DFT results

According to HSE06, the Fe₂PtPdNi₂(101) surface (space group P4/mmm, No. 123) (5.1 Å thick) (remark: doubtful: it includes the strain energy of another functional's geometry) has a surface energy of 1.7 J/m2.
At the PBEsol level, an Au-on-Ag substitution in Ti₂AgAl₃ (space group C2/m, No. 12) (site fraction 1/6) shows a substitution energy of -0.8 eV.